First-principles data

With r²SCAN+rVV10, we obtain for the reaction N-H* + MoCl5 → N-MoCl4* + HCl at a full inhibitor layer of hexafluoroacetylacetone (enol) (bound by Hhfac + NH2* → C5HO2F6* + NH3; 1.7 per nm²), less one molecule per cell, on amorphous Si3N4 film surface with NH2 and NH site densities of 4.3 and 4.3 nm⁻², respectively (1.16 nm² cell) (remark: one patch of a glass that a learned potential made; the slab has a lower form) a Bader net atomic charge of the reacting N at the saddle point of -1.55 e, a Bader net atomic charge of the reacting H at the saddle point of 0.41 e, a Bader net atomic charge of the reacting Mo at the saddle point of 2.08 e and a Bader net atomic charge of the reacting Cl at the saddle point of -0.51 e.
With optB88-vdW//rev-vdW-DF2, we obtain for the reaction WF6* + SiI3* → WF5* + SiFI3* on Si-terminated tetragonal WSi2(112) (remark: this method puts whole depositions too far uphill) a reaction energy E_rxn, non-interacting separate adsorbates of 0.24 eV.
With HSE06 ΔSCF on r²SCAN+rVV10 geometries, we obtain for a Cl atom (in Cl3H2HfO3Zr; bonded to Hf; accepting an H bond from O; one of 3 alike) of the adsorbed product of the step Zr-O-H* + HfCl4 → Zr-O-HfCl3* + HCl (earlier: ZrCl4 binds at O-H and loses Cl as HCl, then H2O replaces the grafted group's Cl with OH, releasing HCl (three times)) on (101) face of alpha-cristobalite SiO2 carrying 4.9 hydroxyls per square nanometre as single silanols (coverage 0.61 per nm²) (remark: its lab check passed, but had no case like this; the product may have lower forms) a Cl 2p3/2 BE (vs. E_vac of the adsorbate-free surface, one-point calibration to experiment) of 204.74 eV.
Calculations on the gas-phase abstraction Ru(cymene)(tmm) + H → Ru(cyclo[C(CH(CH3)2)CHCHC(CH2)CHCH])(tmm) + H2 (cymene: p-cymene, tmm: trimethylenemethane) with ωB97M-V//ωB97X-D3(BJ) yield a transmission coefficient κ (Eckart tunneling, highest TS, 100 °C) of 4.8, a transmission coefficient κ (Eckart tunneling, highest TS, 200 °C) of 2.6, a transmission coefficient κ (Eckart tunneling, highest TS, 300 °C) of 1.9 and a transmission coefficient κ (Eckart tunneling, highest TS, 400 °C) of 1.6.
With ωB97M-V/SMD//B3LYP-D4 with no outer waters, we obtain for the monocation [Cu(C4H13N3)(H2O)]⁺ in water solution (roughly tetrahedral, singlet, ligand bound by 3 amine N; ligand, in any protonation state: diethylenetriamine) a lowest Wiberg bond order from Cu to the ligand's amine N of 0.06, a highest Wiberg bond order from Cu to the ligand's amine N of 0.19 and a Cu–OH₂ bond order (Wiberg) of 0.09.
Calculations on a titanium vacancy (VTi) in rutile TiO2 (charge -1, spin 1/2, about C1 symmetry, nucleus: Ti with 6 O at 1.80 to 2.37 Å, 3.23 Å from the atom with the most spin) with r²SCAN on HSE06 geometries (remark: this charge is never the stable one; the state is in doubt) yield an e²qQ/h of ⁴⁷Ti of 30.5 MHz and a Voronoi atomic spin population ρ of -0.001 electrons.
With ωB97M-V/C-PCM//B3LYP-D4, we obtain for the aqueous oxidation of the Si-Ge bond of SiH-Ge at a corner of a ten-atom cage cut from silicon and capped with H, as on a (111) face, with Si elsewhere (a cluster model of SiGe) by H2O2 (3 further explicit waters, etchant at 1 mol/L, multistep oxidation) (remark: this method missed its lab check; ωB97M-V's barriers for Ge and SiGe are far above those from measured etch rates) a largest free energy barrier at 25 °C measured from the reactants or any preceding minimum of 148.2 kJ/mol and a log10 of the Eyring rate constant per bond (s⁻¹) at 25 °C and 1 M etchant of -13.2.
Calculations on the reaction SiH(SiH3)(OH)-SiH3 + H3PO4 (Si-Si cleavage, aqueous, Si cluster model) (3 further explicit waters, etchant at 1 mol/L, direct path with no adduct) with ωB97M-V/SMD//B3LYP-D4 (remark: this method missed its lab check) yield a gas-phase electronic contribution to ΔG‡ at 25 °C of 47.3 kJ/mol, a continuum solvation term of the activation Gibbs energy ΔG‡ at 25 °C of -6.1 kJ/mol, a ΔZPVE term in ΔG‡ (25 °C) of 7.3 kJ/mol, a finite-temperature enthalpy correction to the Gibbs free energy barrier (without ZPVE) at 25 °C of -4.3 kJ/mol and an entropy correction (-TΔS) to the Gibbs activation energy at 25 °C of 63.4 kJ/mol.
With rev-vdW-DF2, we obtain for a single Ni atom adsorbed on the bare Ta-terminated θ-TaN(0001) surface a distance to the closest Ta atom at the transition state for the easiest surface hop of 2.40 angstrom, a height above the topmost atom of the clean surface at the saddle point of the lowest-barrier hop of 1.85 angstrom, a q_Bader at the saddle point of the easiest hop of -0.57 e and an adatom spin moment magnitude (Hirshfeld) at the lowest-barrier hopping saddle point of 0.00 μ_B.
Calculations on the reaction Al(N(CH3)2)* → Al* + N(CH3)2* on Al-terminated θ-CuAl2(001) with harmonic transition-state theory on r²SCAN+rVV10//rev-vdW-DF2 (remark: the same calculation in rev-vdW-DF2 missed its lab check on barriers) yield a decadic logarithm of the forward rate coefficient in s⁻¹ at 200 °C of 5.8, a decadic logarithm of the forward rate coefficient in s⁻¹ at 300 °C of 7.1, a decadic logarithm of the forward rate coefficient in s⁻¹ at 400 °C of 8.0 and a base-10 logarithm of the per-site reverse rate constant in s⁻¹ at 300 °C and unit coverages of 4.9.
Calculations on a Ti atom (in ClTi; bonded to Cl, and to 4 Mo of the surface) of the adsorbed product of the step TiCl2* → TiCl* + Cl* (earlier: TiCl4 dissociates at its bond to Cl, then the fragment gives Cl to the face) on bare Mo(110) (coverage 0.89 per nm²) with PBEsol ΔSCF on r²SCAN+rVV10 geometries (remark: not checked against measurements; the product may have lower forms; less sure for a transition metal in a compound) yield a Ti 2p3/2 BE shift from Ti with 4 bonded Cl neighbors in TiCl4 vapor (WF of the adsorbate-free surface added) of -5.95 eV.
Calculations on an S atom (bonded to H and C, and to Ni of the surface) of intact adsorbed MeSH on bare (110) face of NiAl (coverage 1.08 per nm²) with RPBE ΔSCF on r²SCAN+rVV10 geometries (remark: not checked against measurements) yield a core-level S 2p3/2 binding-energy shift (relative to S bonded to H and C in gaseous MeSH, after adding the adsorbate-free surface's work function) of -1.07 eV.
Calculations on a C atom (bonded to 3 H and Si; one of 3 alike) of intact adsorbed trimethyl(pyrrolidino)silane on bare (100) face of TiN (coverage 0.86 per nm²) with RPBE ΔSCF on r²SCAN+rVV10 geometries (remark: not checked against measurements; the hole is probably overscreened in this small cell) yield a core-level C 1s binding-energy shift (relative to C bonded to 3 H and Si in gaseous SiMe3(NC4H8), after adding the adsorbate-free surface's work function) of -1.40 eV.
With r²SCAN+rVV10, we obtain for a polar o-phase (Pca21) HfO2 (011) film with 8 layers of metal ions and vacuum on both sides (polar axis c, with 1 × (F⁻ added on the positive face and O replaced by F on the negative face) per 37 Å² cell) (remark: not checked against measurements) a mean bond length of F bound to 1 cation (at the polarization's positive face) of 1.90 Å, a mean Bader charge of F bound to 1 cation (at the polarization's positive face) of -0.69 e, an avg. O bond length (O CN = 2, positive polar face) of 1.97 angstrom, a mean Bader charge of 2-coordinate oxygen at the positively polarised face of -1.25 e, an avg. O bond length (O CN = 3, positive polar face) of 2.09 angstrom and a mean Bader charge of 3-coordinate oxygen at the positively polarised face of -1.29 e.
Calculations on randomly distributed Al vacancies in Al3V [I4/mmm] (D022 structure, 6.2 per 100 lattice sites, or 8% of the Al sites, begun with parallel moments) with GGA-PBEsol (remark: a cell changed shape, which a film might not allow) yield a Fermi-level DOS per atom of 0.62 states/(eV atom).
With ωB97M-V//ωB97X-D3(BJ), we obtain for the gas-phase dissociative electron attachment e⁻ + CF2I → CF2 + I⁻ (remark: not checked against measurements) a thermochemical threshold Eth(0 K) of -2.30 eV.
With r²SCAN+rVV10, we obtain for hydroxylated m-ZrO2(-111) with 4.5 bridging OH/nm² (1.33 nm² cell) a highest occupied level of the slab relative to vacuum of -6.52 eV and a LUMO energy of the slab relative to the vacuum level of -2.09 eV.
With r²SCAN with HSE06 band edges, we obtain for an iron atom occupying an aluminum lattice site (FeAl) in zinc-blende AlP (in the growth that favours it most, with chemical potentials relative to the elements of -0.08 eV for Fe and -0.68 eV for Al) (remark: the defect may not keep this charge in a larger cell; not checked against measurements) a charge-state +2 formation energy (EF at the VB maximum) of 1.63 eV.
With RPBE//rev-vdW-DF2, we obtain for the reaction Ti(CH2)* → Ti* + CH2* on Si-terminated C54-TiSi2(111) (remark: this method puts whole depositions too far uphill) a reaction energy E_rxn, non-interacting separate adsorbates of 0.22 eV.
With BEEF-vdW on rev-vdW-DF2 geometries, we obtain for an ordered monolayer of the phosphonic acid C11H26NO3P (R-PO(OH)2 → RPO3H* + ½ H2, R = 11-aminoundecyl) on unmodified ruthenium (0001) (remark: not checked against measurements; a small difference, which magnifies errors) a grafting energy per additional molecule between grafting densities of 3.17 and 3.97 nm⁻² (negative = favourable) of -2.1 eV and a grafting energy per additional molecule between grafting densities of 3.97 and 4.54 nm⁻² (negative = favourable) of -1.4 eV.
Calculations on tetragonal (P42/nmc) ZrO2 with In on 6.25% of the cation sites and Nb on 6.25% of the cation sites (stress-free, one quasi-random Zr28In2Nb2O64 cell) with HSE06 on r²SCAN+rVV10 geometries (remark: not checked against measurements) yield a calculated E_gap (counting any defect levels) of 4.85 eV.
With GGA-PBEsol, we obtain for one Cr atom adsorbed on Si(111) with each topmost Si atom capped by a single H (remark: the same calculation in r2SCAN+rVV10 missed its lab check on metal adatoms) an adsorption energy relative to the free atom (negative = bound) of -1.701 eV.
Calculations on the gas-phase dissociation Ni(MeCp)(OH)⁻ → Ni(OH)⁻ + MeCp with ωB97M-V//ωB97X-D3(BJ) (remark: not checked against measurements; the double hybrid and the other functionals disagree; a ground state's spin is unsure) yield a ΔE_diss(0 K) of 3.39 eV.
Calculations on the reaction CH3* + H* → CH4(g) (recombinative desorption) at two neighbouring top atoms (Ga-CH3 and Ga-H) on otherwise hydrogen-covered GaN (0001) face with a single In atom incorporated at the closest equivalent outermost-layer site not directly bonded to the reaction center (H on three top atoms in four, 1.05 nm² cell) with rev-vdW-DF2//r²SCAN+rVV10 (remark: r2SCAN+rVV10 missed its lab check on barriers) yield an activation energy Ea of 2.33 eV and a reverse reaction barrier relative to the adsorbed product state of 0.60 eV.
With DFT-LDA, we obtain for B and Y co-doped wurtzite AlN (12.5% and 12.5% of cation sites, respectively) (stress-free, one quasi-random Al36B6Y6N48 cell) (remark: the same calculation in r2SCAN+rVV10 missed its lab check) an ε∞ perpendicular to c of 5.12 and a high-frequency relative permittivity ε∞ along c of 5.21.
With ωB97M-V//ωB97X-D3(BJ), we obtain for gaseous MoCl(CO)2 (name: dicarbonylchloromolybdenum) (remark: a ground state's spin is unsure) a proportion of Mo 4d character in the vertically ionised molecular orbital of 52 %, a proportion of O 2p character in the vertically ionised molecular orbital of 18 %, a proportion of C 2p character in the vertically ionised molecular orbital of 15 %, a proportion of Cl 3p character in the vertically ionised molecular orbital of 6 %, a proportion of Mo 5s character in the vertically ionised molecular orbital of 5 % and an rms radius of the hole orbital for vertical ionization of 1.9 angstrom.
Calculations on a substitutional gallium atom (GaC) in cubic diamond (C) (net spin 2 μB at charge +1 and 1 μB at charge 0) with HISS (remark: such values missed their lab check) yield an E(q = +1, Req of q = 0) − E(q = +1, Req of q = +1) of 0.24 eV, a S (q = +1, from the q = 0 geometry) of 3.5, an effective mode energy in charge state +1, one-dimensional +1/0 configuration coordinate of 67 meV, an E(q = 0, Req of q = +1) − E(q = 0, Req of q = 0) of 0.30 eV, a S (q = 0, from the q = +1 geometry) of 3.6 and an effective mode energy in charge state 0, one-dimensional +1/0 configuration coordinate of 84 meV.
With collision-limit rate theory on PW6B95-D3(BJ)//ωB97X-D3(BJ), we obtain for gas-phase protolytic ligand exchange between ScCl3 and HN(CH3)2 forming Sc(N(CH3)2)Cl2 and HCl (remark: the same calculation in ωB97M-V missed its lab check on rates; no saddle was found, and the real rate may be far lower; the pair may be trapped as a complex) a log10 of an upper limit on the rate constant (cm³ molecule⁻¹ s⁻¹) at 100 °C in the high-pressure limit of -21.4, a log10 of an upper limit on the rate constant (cm³ molecule⁻¹ s⁻¹) at 200 °C in the high-pressure limit of -19.0, a log10 of an upper limit on the rate constant (cm³ molecule⁻¹ s⁻¹) at 300 °C in the high-pressure limit of -17.4 and a log10 of an upper limit on the rate constant (cm³ molecule⁻¹ s⁻¹) at 400 °C in the high-pressure limit of -16.3.
Calculations on B on Al's site in α-AlF3 [R-3c] (with the pure elements as reservoirs) with rev-vdW-DF2 with HSE06 band edges (remark: not checked against measurements) yield a formation energy ΔEf with the Fermi level at the center of the bandgap of 6.13 eV and an equilibrium charge state for a mid-gap Fermi level of 0.00 e.
With PBE0-D3(BJ)//ωB97X-D3(BJ), we obtain for the gas-phase dissociative ionization e⁻ + MoCl4(OH) → MoCl4⁺ + OH + 2 e⁻ (remark: not checked against measurements) a thermochemical threshold Eth(0 K) of 11.23 eV.
Calculations on the gas-phase dissociation InH3(PMe3) → InH3 + PMe3 with ωB97M-V//ωB97X-D3(BJ) (remark: not checked against measurements) yield a 0 K bond dissociation energy of 0.83 eV.
Calculations on the gas-phase dissociative ionization e⁻ + SiMe(OMe)3 → SiMe(OMe)2⁺ + OCH3 + 2 e⁻ with PBE0-D3(BJ)//ωB97X-D3(BJ) (remark: not checked against measurements) yield a thermochemical threshold Eth(0 K) of 10.94 eV.